DFT results

Ni impurity in a Σ3 [1-10](112) symmetric tilt boundary of FCC Rh, substitutional (Rh replaced), solute loading 2.83 atoms per nm² by DFT (r2SCAN) (remark: the functionals differ on the solute's moment) => nickel solute magnetic moment 0.80 Bohr magnetons